Computed values

According to HSE06 (relaxed in HSE06), O_i in a-In-Ga-Zn-O (In:Ga:Zn = 2:1:1) (site whose q = 0 relaxed structure is a peroxide, In–O distances 2.25 and 2.34 Å to one O and 2.23, 2.29 and 2.30 Å to its partner) (remark: a learned potential made the glass; not checked against measurements, and a related check on crystals missed; the RPA puts such levels lower in energy; one site in one model; includes a lasting rearrangement of the glass) has a (0/2-) defect level below the bottom of the conduction band of 0.83 eV.

According to r2SCAN, a sulfur–silicon defect pair (S_C–Si_C) in 4H-silicon carbide (4H, q = 0, C site with 4 Si at 1.88–1.90 Å and C site with 4 Si at 1.89 Å) (remark: such values missed their lab check; the frozen core may make Si's shifts 10 to 20% too large) has a Si 2p XPS binding energy shift from the pristine host (initial-state approximation, one atom 1.4 Å away from the defect center) of 0.06 eV, a Si 2p XPS binding energy shift from the pristine host (initial-state approximation, one atom 1.6 Å away from the defect center) of -2.52 eV, a Si 2p XPS binding energy shift from the pristine host (initial-state approximation, one atom 2.2 Å away from the defect center) of 0.79 eV, a ΔE_B(Si 2p) relative to the perfect crystal (initial state, mean of 2 atoms 2.7 Å from the defect centre) of -0.35 eV, a Si 2p XPS binding energy shift from the pristine host (initial-state approximation, one atom 3.3 Å away from the defect center) of 0.62 eV and an initial-state Si 2p BE shift vs. pristine bulk (one atom at 3.6 Å from the defect center, lower-valued of 2 distinct environments there) of -0.52 eV.

According to r2SCAN+rVV10, wurtzite-structure AlN containing 16.7 at.% magnesium and 16.7 at.% zirconium relative to total cations ((0001) layer, 0% biaxial strain, one quasi-random Al₃₂Mg₈Zr₈N₄₈ structure, lowest polarization-inversion path found with no constraint on the path, 48 formula units) (remark: not checked against measurements) has a polarization reversal barrier of 61.0 meV per formula unit.

At the optB88-vdW//rev-vdW-DF2 level, the reaction Mo(CH2CHCH2)Cp(CO)2* → Mo(cyclo[CCHCHCHCH])(CH2CHCH2)(CO)2* + H* on Mo(110) precovered with 4.6 O per nm² (cell cross-section 1.75 nm^2) (remark: the same calculation in rev-vdW-DF2 missed its lab check on clean surfaces' barriers; the barrier may be too high, as the path starts above the reactants' lowest state; any barrier to entering the layer is left out) shows a transition-state energy referenced to the vapor-phase reactant of -2.81 eV.

At the r2SCAN level, a Zn atom (bonded to 4 O; to 5 O without the defect; 3.69 Å from the defect) at an O vacancy holding one H (charge +1; as H on metal; the missing O was bonded to 4 Zn; nearest metals Zn at 1.9 Å, Zn at 1.9 Å, Zn at 1.9 Å, Zn at 2.2 Å and Ga at 3.4 Å) in a-In–Ga–Zn–O with cation ratio In:Ga:Zn = 5:1:6 (remark: not checked against measurements; a learned potential made the glass; without the cell's charged background, about 0.2 eV higher per unit of positive charge; with the core hole its sign may differ) shows a Zn 1s BE shift (initial state only) vs. mean Zn BE of the defect-free film of 0.40 eV and an initial-state ΔBE(Zn 1s) vs. the same atom without the defect of 0.37 eV.

According to r2SCAN, a Zn atom (bonded to 4 O; 2.36 Å from the defect) at two interstitial H from a split H2 (charge 0; as one H on metal and a hydroxyl; the metals nearest to either H are Zn at 1.6 Å, Zn at 2.4 Å, Zn at 2.4 Å, Zn at 2.5 Å and In at 2.6 Å) in amorphous InZnO_x (In/Zn = 1/2) (remark: not checked against measurements; a learned potential made the glass; with the core hole its sign may differ) has a Zn 1s BE shift (initial state only) vs. mean Zn BE of the defect-free film of -0.11 eV and an initial-state ΔBE(Zn 1s) vs. the same atom without the defect of 0.04 eV.

At the B3LYP-D4/C-PCM level, the intermediate in the aqueous cleavage of the Si-C bond of Si(OH)-CH2 at a corner of the cage Si4(CH2)6, whose other corners bear H (a cluster model of SiC) by acid hydrolysis with H3O⁺ (3 further explicit waters, etchant at 1 mol/L, dissociative path; at this point: with the bond broken and nothing in its place) shows a silicon–carbon separation along the bond to the leaving group of 4.332 Å.

At the TASK on r2SCAN geometries level, wurtzite CdS, space group P6₃mc (No. 186), doped with Br at 2.78% of the S sites (5.5×10^20 cm^-3) (neutral dopants in a periodic supercell, lattice constants fixed at the undoped r2SCAN+rVV10 values, without SOC) (remark: not checked against measurements) shows a band velocity at E_F normalised to the undoped value after correction for band folding by the dopant array of 1, an unfolded spectral weight at the Fermi level of 98 %, a Br-projected weight of the band at E_F of 1.1 % and a replaced-atom character of the undoped band at the Fermi surface of 1.3 %.

According to LAK ΔSCF on r2SCAN geometries, the O atom (of those within 4 Å) whose 1s level changes most at an O vacancy holding one H (charge -1; with two electrons trapped on metals) in amorphous GaZnO_x (Ga/Zn = 1/1) (remark: not checked against measurements; a learned potential made the glass; some sites may ionize in a larger cell; some sites aren't minima in HSE06; some sites include a lasting rearrangement of the glass) has an O 1s ΔBE spread (1σ over 27 sites) of 0.41 eV.

At the LAK + Landauer transport level, the bcc W Σ3 (112)[1-10] coherent twin boundary with Ru at the boundary (substitutional at W site, 8.13 solute atoms/nm²) (remark: the same calculation in r2SCAN missed its lab check on pure metals' clean boundaries; the solute changed the boundary's structure; the functionals differ widely on the added resistance; may not be converged) shows an additional specific resistance due to the solute of 0.55 fΩ m², a resistance-area product of 1.65 fΩ m², a mean reflection coefficient for electrons of 54.8 % and a conductance per area from the Landauer formula of 0.3312 ×10¹⁵ S/m².

At the r2SCAN on r2SCAN+rVV10 geometries level, a C atom (in C2H3O2; bonded to 2 O and C) of reacted acetic acid (split into C2H3O2 (on In) and H (on O)) on In₂O₃(111) (bixbyite, hydroxylated, bridging OH: 3.4 nm⁻²) (0.56 nm⁻² coverage) (remark: other products may be lower) shows a Q_Bader of C (ground state) of 1.67 e.

According to r2SCAN ΔSCF on HSE06 geometries, a Zr atom (bonded to 1 H at 1.81 Å and 5 O at 2.06 to 2.31 Å; bonded to the added H; 1.0 Å into the amorphous ZrO2 from the interface) at interstitial H (charge -1; 0.4 Å into the amorphous SiO2 from the interface) in a stack of a-ZrO₂/a-SiO₂ stack (remark: atoms' shifts narrowly missed their lab check; one small model of the interface; includes a wider rearrangement of the stack) has a Zr 3d BE shift (reference: mean peak position inside the amorphous ZrO₂, defect absent) of -0.39 eV.

At the HSE06 level, B on Al's site next to Hf on Al's site in wurtzite AlN (space group P63mc) (charge 0, spin 1/2, about C1 symmetry, nucleus: Al with 4 N at 1.85 to 1.90 Å, 3.26 Å from the atom with the most spin) shows a ²⁷Al nuclear quadrupole coupling constant (NQCC) of 2.48 MHz, a nuclear quadrupole coupling asymmetry η of 0.31, a local spin population from Voronoi analysis of 0.013 electrons, a site-projected net spin of s character (PAW sphere) of 0.005 electrons, an atomic p spin population ρ_p (PAW sphere) of 0.005 electrons and an integrated d spin density inside the atomic PAW sphere of 0.001 electrons.

According to r2SCAN + harmonic transition-state theory, interstitial hydrogen (Hᵢ) diffusion in hexagonal Ta₅N₆ (space group P6₃/mcm) (fastest diffusion direction [001], 1 bar H₂, dilute limit assumed, tunneling and compound formation neglected) (remark: not checked against measurements; the real crystal is probably full of vacancies, unlike this ideal one) has a base-10 logarithm of the permeability in atoms per meter per second at 100 °C of -13.5, a base-10 logarithm of the permeability in atoms per meter per second at 400 °C of 1.1 and a base-10 logarithm of the permeability in atoms per meter per second at 800 °C of 7.9.

At the harmonic transition-state theory on RPBE//rev-vdW-DF2 level, the reaction Si2H6* → 2 SiH3* on Si-terminated IrSi(011) (axes b < a < c) precovered with 2.5 CH2CHCH2 per nm² (cell cross-section 1.57 nm^2) (remark: the path may rise further; only an estimate, as no saddle converged) shows a log10(k_rev/s⁻¹) at 300 °C, per site at unit coverages of -12.5.

According to LAK on r2SCAN geometries, an O atom (bonded to 2 In, 1 Ga and 1 Zn; to 1 In, 1 Ga and 1 Zn without the defect; 2.66 Å from the defect) at an O vacancy holding one H (charge -1; as H on metal; the missing O was bonded to 2 In and 1 Ga; nearest metals Ga at 1.6 Å, In at 1.6 Å, In at 2.8 Å, Ga at 3.2 Å and Zn at 3.5 Å) in a-In–Ga–Zn–O with cation ratio In:Ga:Zn = 2:1:2 (remark: such values missed their lab check; a learned potential made the glass; it may ionize in a larger cell; metals trap two of the electrons, and in HSE06 such forms are almost never as stable as charge +1) has a NQCC C_Q for ¹⁷O of 1.09 MHz.

According to HSE06 on r2SCAN geometries, an O atom (bonded to 3 Ga; 3.63 Å from the defect) at interstitial H (charge +1; as a hydroxyl; nearest metals Ga at 2.4 Å, Ga at 2.4 Å, Ga at 2.6 Å, Ga at 2.7 Å and Ga at 3.4 Å) in amorphous Ga2O3 (remark: such values missed their lab check; a learned potential made the glass) has a NQCC C_Q for ¹⁷O of 7.27 MHz.

At the harmonic transition-state theory on rev-vdW-DF2 level, the reaction Rh(CH2CHCHCH2)(Cp)* → Rh(CH2CHCCH2)(Cp)* + H* on Rh(111) precovered with 12.7 H per nm² (cell cross-section 1.57 nm^2) (remark: this method missed its lab check on clean surfaces' barriers; an adsorbate's ring lies on the surface, and has nearly left its metal; an adsorbed state may be short-lived; the barrier may be too high, as the path starts above the reactants' lowest state; may be too fast, as any rise to the separated fragments isn't counted) shows a log10 of the forward rate coefficient in s⁻¹ at 200 °C of -2.6, a log10 of the forward rate coefficient in s⁻¹ at 300 °C of 0.2 and a log10 of the forward rate coefficient in s⁻¹ at 400 °C of 2.1.

At the HSE06 level, Be on B's site next to Si on B's site in h-BN (space group P63/mmc) (at the measured lattice, charge +1, spin 1/2, about C1 symmetry, nucleus: B with 3 N at 1.43 to 1.45 Å, 1.45 Å from the atom with the most spin) (remark: in a test radical the isotropic part was over 25% off the all-electron value) shows an A(¹¹B) principal value (smallest in magnitude) of -13.3 MHz, a middle ¹¹B hyperfine tensor eigenvalue (ordered by magnitude) of -20.8 MHz, a ¹¹B principal hyperfine component A_zz (largest in magnitude) of -24.8 MHz and a core spin-polarisation contribution to the ¹¹B Fermi contact term of 3.70 MHz.

According to DD-r2SCAN, a hafnium–hafnium defect pair (Hf_Al–Hf_Al) in θ-alumina (space group C2/m) (most stable geometry for each charge state) (remark: the pair may not be bound; not checked against measurements) has a relaxation volume ΔV_rel of the +2 charge state, Fermi energy at the valence band edge of 21.8 Å³, a ΔV_rel (q = +2, E_F = E_C) of 36.3 Å³, a formation energy shift per percent of tensile biaxial (001) strain, q = +2, at E_F = E_V of -482 meV/% and a rate of change of formation energy with axial tensile strain, stress applied along [100] only, charge +2, electron chemical potential at the valence band maximum of -103 meV/%.

According to r2SCAN, an interstitial Cr impurity in hydrogenated silicon nitride dielectric (amorphous SiN:H, [H] = 20 at.%) (+3 charge state, Fermi level at the middle of the gap, averaged over supercells using the most stable site in each) (remark: not checked against measurements; the glass is a bond-switching model; the glass settled further in some cells; the guest binds to a flaw of the glass in some cells) has a solution energy relative to bulk Cr of 4.37 eV and a solution energy (atomic Cr reference) of 0.89 eV.

At the r2SCAN ΔSCF on HSE06 geometries level, an O atom (bonded to 2 Si at 1.64 Å with an angle of 151°; 1.6 Å from the defect's centre; at the Si0.5Ge0.5/SiO2 interface at the channel's lower face) at a Si dangling bond (backed by one Ge, one O and one Si) (charge 0; spin moment 1 μB; 0.4 Å into the Si0.5Ge0.5 from the Si0.5Ge0.5/SiO2 interface at the channel's lower face) in a stack of HfO2/SiO2 on Si0.5Ge0.5(001) strained to Si (remark: atoms' shifts narrowly missed their lab check; one small model of the interface; the alloy is an ordered stand-in; the mean of any spin-split line) shows an O 1s CLS vs. the average BE in the interior of the defect-free a-SiO₂ layer atop the channel of -1.39 eV.

According to HSE06 (relaxed in HSE06), interstitial O in amorphous InGaZnO₄ (cooling rate of 3 × 10¹² K/s) (mean across sites, E_F at CBM, reservoir ½O₂) (remark: a learned potential made the glass; not checked against measurements, and a related check on crystals missed) has a ΔE_f (charge -1) of 0.31 eV and a ΔE_f (charge -2) of -1.06 eV.

At the PBEsol ΔSCF on r2SCAN+rVV10 geometries level, an O atom (in CHO2; bonded to C, and to 2 La of the surface) of reacted HCOOH (split into CHO2 (on La) and H (on O)) on pristine (0001) facet of hexagonal-phase La₂O₃ (0.83 nm⁻² coverage) (remark: its lab check passed, but had no case like this; other products may be lower; a little less sure, as it converged slowly) shows an E_B(O 1s) (adsorbate-free surface E_vac = 0, calibrated to one experimental line) of 536.37 eV.